Calculated properties

Crystal	Symmetry	System	Functional	Result
MgVO<sub>2</sub>	C2/m, monoclinic	uniaxial [100] strain of +1%	r²SCAN	frequency of the highest optical mode at Γ in the computed cell 569.0 1/cm; maximum atom-resolved spin moment 2.291 Bohr magnetons; E(ε) − E(0) 0.775 meV/atom; applied uniaxial stress (σ > 0 for tension) 2.577 GPa
ScFBrI	R3m	-	SevenNet-l3i5+D3(BJ) (machine-learned potential)	frequency of the highest optical mode at Γ in the computed cell 313.2 1/cm